- Fe₃GaSi₂ in P6/mmm, No. 191: PBEsol D_calc 6.23 g/cc, ΔE vs. competing phases 109 meV atom⁻¹, DOS at E_F 0.53 per eV per atom
- Ba₄ZrNb₉O₁₈ in I4/mmm, No. 139: r2SCAN formation energy -2.89 eV/atom
- TmCu4Al8 in I4/mmm: r2SCAN (remark: 4f moments left out) magnetic moment 0.00 μB per atom
- Y₂Ti₃O₉ in Pnma, No. 62: HSE06 magnetic moment 0.00 μB per atom
- Cu₃TaTeSe₂S in Cm, No. 8: r2SCAN rigidity modulus 25 GPa, Young's modulus 63 GPa
- SrNi₂Ge₂ in I4/mmm, No. 139: r2SCAN formation energy -0.52 eV/atom
- Ho4BiS2 in Cmcm: r2SCAN bulk modulus K 83 GPa
- Pb₄SeS₃ in R3̄m, No. 166: r2SCAN+rVV10 D_calc 7.73 g/cc, ΔE vs. competing phases 4 meV atom⁻¹, cohesive energy 3.69 eV/atom